Simulation summary

Compound & System & Method & Remark & Conduction band minimum below the vacuum level [eV] \\
\hline
HfZrSe4 & 2D form & DFT (r2SCAN) & - & 5.07 \\
indium sulfide (In2S3) & 2D form & DFT (LDA) & - & 4.45 \\
WMoTe4 & 2D form, under an in-plane biaxial strain of -1.6% & DFT (r2SCAN) & - & 3.63 \\
tungsten disulfide (WS2) & 2D form, under an in-plane biaxial strain of -0.8% & HSE06@PBE & - & 3.44 \\
Pt4SeS7 & 2D form, under an in-plane biaxial strain of +2% & DFT-PBEsol & doubtful & 4.77 \\
phosphorus (P) & 2D form, uniaxial Δa/a_0 = +1.6%, with a the shortest lattice vector & DFT (r2SCAN) & - & 4.14 \\
Zr3TiS8 & 2D form, constrained to the HfZr3S8 lattice & hybrid DFT (HSE06) & - & 5.26 \\
In2Ga2Se3Te & 2D form & WC & doubtful & 3.92 \\
VSSe & 2D form & revPBE & doubtful & 5.21 \\
Sn4N4Cl3Br & 2D form & DFT-PBE & doubtful & 4.90 \\
cadmium fluoride (CdF2) & 2D form & DFT-PBEsol & - & 4.90 \\
bismuth telluroiodide (BiTeI) & 2D form, under an in-plane biaxial strain of -0.75% & DFT (LDA) & doubtful & 3.96 \\
InSb3S6 & 2D form & DFT-PBEsol & doubtful & 4.82 \\
GeNBr & 2D form, constrained to the SnNBr lattice & DFT-PBE & - & 6.19 \\
HfTiAs2Br2 & 2D form, under an in-plane biaxial strain of +2% & PBE+U & doubtful & 3.73 \\
gallium selenide (GaSe) & 2D form, constrained to the GaTe lattice & HSE06+D3(BJ) & - & 5.04 \\
CdZnCl4 & 2D form, under an in-plane biaxial strain of +3.6% & DFT (r2SCAN) & - & 3.94 \\
GeSb2Se4 & sheet & rVV10 & doubtful & 5.67 \\
gallium telluride (GaTe) & 2D form & PBE+D3(BJ) & - & 3.80 \\
SnBi2Te4 & 2D form & HSE06@PBE & - & 4.11 \\
BiIn3Se3Te3 & 2D form & DFT-PBEsol & doubtful & 5.40 \\
CaH2O2 & 2D form, under an in-plane biaxial strain of +3% & PW91 & - & 1.32 \\
chromium(II) iodide (CrI2) & 2D form & revPBE & - & 4.25 \\
molybdenum ditelluride (MoTe2) & 2D form & revPBE & - & 3.77 \\